We ran MVS on Fe9O10 (P-1) (remark: not the ground state) and found that its electronic density of states near the Fermi level (within about 0.4 eV) is 0.410 states/eV per atom, its spin polarization around the Fermi energy is -100 % and its largest atomic spin magnetic moment is 3.846 μB.
We ran DFT-PBEsol on Ba5YC6 (C2/m) (-0.75% uniaxial strain along [010]) and found that its electronic density of states near the Fermi level (within about 0.4 eV) is 1.145 states/eV per atom, its strain-induced change in total energy is 0.150 meV per atom and its σ_uniaxial (tensile > 0) is -0.209 GPa.
We ran DFT-PBEsol on LuCo3CuC (P6/mmm) (on the lattice of LaCo3CuC) and found that its electronic density of states near the Fermi level (within about 0.4 eV) is 1.063 states/eV per atom.
We ran DFT-r2SCAN on NbW3NiSi7 (Pmm2) and found that its electronic density of states near the Fermi level (within about 0.4 eV) is 0.486 states/eV per atom.
When MoFeB2 (Pnma) is calculated with DFT-PBEsol, the electronic density of states near the Fermi level (within about 0.4 eV) is 0.539 states/eV per atom.
When rock-salt InN (Fm-3m) is calculated with WC (remark: doubtful: the average over energy may be far from the value at the Fermi level itself, and can even change the other way), the electronic density of states near the Fermi level (within about 0.4 eV) is 0.147 states/eV per atom.
We ran r2SCAN+D3(BJ) on Ta8SeS3 (I4mm) and found that its electronic density of states near the Fermi level (within about 0.4 eV) is 0.490 states/eV per atom.
We ran TASK on Cu2BaNb2O7 (I4/mmm) and found that its electronic density of states near the Fermi level (within about 0.4 eV) is 0.585 states/eV per atom.